{"compound": "MnFe3Pt4Ni8", "space_group": "Pmm2, orthorhombic", "method": "DFT-PBEsol", "lattice constant a [Å]": 3.635, "lattice constant b [Å]": 3.640, "lattice constant c [Å]": 14.53}
{"compound": "Mg2SiO4", "space_group": "Cmc2_1, orthorhombic", "system": "rhodium dopant on a silicon site (Rh_Si), substitution level 1/6", "method": "DFT-r2SCAN", "lattice constant a [Å]": 2.798, "lattice constant b [Å]": 9.418, "lattice constant c [Å]": 9.452, "mean distance from the doped site to its 6 nearest neighbours [Å]": 1.988, "change in volume per atom [%]": 2.585}
{"compound": "Sn2Te3", "space_group": "R-3m", "method": "r2SCAN+rVV10", "lattice constant a [Å]": 4.225, "lattice constant c [Å]": 30.80}
{"compound": "BaCu2Ga5", "space_group": "Immm, orthorhombic", "method": "DFT-r2SCAN", "lattice constant a [Å]": 4.162, "lattice constant b [Å]": 7.121, "lattice constant c [Å]": 10.10, "density [g/cm³]": 6.804, "mean distance to the nearest neighbour [Å]": 2.558, "shortest distance between two atoms [Å]": 2.366}
{"compound": "Hf6RuAl2", "space_group": "P-62m, hexagonal", "method": "DFT-r2SCAN", "lattice constant a [Å]": 7.937, "lattice constant c [Å]": 3.277}
{"compound": "hexagonal GaS", "system": "silicon dopant on a sulfur site (Si_S), substitution level 1/16", "method": "r2SCAN+D3(BJ)", "lattice constant a [Å]": 3.629, "lattice constant c [Å]": 15.01, "mean distance from the doped site to its 3 nearest neighbours [Å]": 2.292, "change in volume per atom [%]": -0.520}
{"compound": "tetragonal SrTiO3", "space_group": "I4/mcm", "system": "C substituting for O (4-fold site), 1 in 24", "method": "DFT-HSE06", "lattice constant a [Å]": 5.559, "lattice constant c [Å]": 7.793, "mean distance from the doped site to its 2 nearest neighbours [Å]": 2.072, "change in volume per atom [%]": 1.981}
{"compound": "PbZrO3", "space_group": "P2_1/c, monoclinic", "method": "DFT-HSE06", "lattice constant a [Å]": 7.152, "lattice constant b [Å]": 5.553, "lattice constant c [Å]": 7.650}